Q: What does r2SCAN+rVV10 give for Y4In2O in P2_1/m?
A: The average volume per atom is 26.1 Å³/atom.

Task: estimate the r2SCAN result for the (101) face of Ti2Ta2Ni2C in I-4m2 (remark: on the Ta side of (101), N next to Ta and Ti, H to Ti).
Answer: r2SCAN activation energy for dissociation of adsorbed NH3 0.38 eV and energy of the NH3 dissociation transition state with the r2SCAN functional -0.85 eV

Task: estimate the r2SCAN result for Ne_i in PrMg5 in P6/mmm (remark: 4f moments left out).
Answer: binding energy E_b of one inserted Ne atom -1.80 eV, effective volume of one added neon atom 15.9 Å^3 and M_tot(host cell + one Ne atom) − M_tot(host cell) 0.00 Bohr magnetons

Task: estimate the r2SCAN result for Y2TlPb3 in Amm2.
Answer: magnetization M 0.00 μB/atom